First-principles data

* InLiO [P4/mmm], +4.5% biaxial strain in the (110) plane: PBEsol density of states within about 0.2 eV of the Fermi level 0.173 states/eV per atom, mean Fermi velocity 6.714 10⁵ m/s, energy relative to the unstrained cell 21.73 meV/atom, mean in-plane stress, positive in tension 5.830 GPa
* InBSb2 [P3m1], at 3 GPa: PBE density of states within about 0.2 eV of the Fermi level 0.275 states/eV per atom, mean Fermi velocity 5.105 10⁵ m/s
* SrSi2Ge [P4/mmm], at 0.5 GPa: revPBE (remark: doubtful) density of states within about 0.2 eV of the Fermi level 0.277 states/eV per atom, mean Fermi velocity 6.175 10⁵ m/s
* ordered Ta0.25Nb0.75P [P3m1]: TPSS (remark: doubtful) density of states within about 0.2 eV of the Fermi level 0.396 states/eV per atom
* TaNbCo6 [P-6m2], +2.4% uniaxial strain along [0001]: PBE density of states within about 0.2 eV of the Fermi level 0.926 states/eV per atom
* TiMoSi2 [Pmm2], +0.75% biaxial strain in the (001) plane: optB88-vdW density of states within about 0.2 eV of the Fermi level 0.468 states/eV per atom, mean Fermi velocity 5.233 10⁵ m/s
* ReSSe, free-standing 2D crystal: LDA (VWN) density of states within about 0.2 eV of the Fermi level 0.694 states/eV per atom
* PdCu2AuSn2 [I4mm]: RPBE density of states within about 0.2 eV of the Fermi level 0.293 states/eV per atom